Crystal & System & Functional & Remark & Result \\
\hline
otherwise H-passivated Si(001)-2×1 surface with rebonded SB steps & reaction Cl* + H* → HCl(g) (recombinative desorption) at two neighbouring rebonded atoms at a step's foot (Ge-Cl and Ge-H), lateral cell area of 4.73 nm² & r2SCAN+rVV10 & - & zero-point correction to ΔE$_{rxn}$, to the separated products -0.06 eV \\
clean silicon (001) surface with a 2×1 reconstruction & reaction H2O(g) → OH* + H* (dissociative adsorption) at neighbouring atoms of two dimers in one row (bare Si and bare Si), lateral cell area of 2.36 nm² & r2SCAN+rVV10 & the path was followed in a higher electronic state & ΔZPE of reaction (separated reactants → product) 0.02 eV \\